First-principles data

rhodium germanide (RhGe) (Pm-3m) by r2SCAN → net moment 0.20 μB/atom
SnHgCa2 (Fm-3m) by r2SCAN+rVV10 → net moment 0.00 μB/atom
Cs5BaPd9Se12 (Cm) by r2SCAN → net moment 0.00 μB/atom
Ag32Cu15Ga2O64P15 (P1) by r2SCAN → net moment 0.00 μB/atom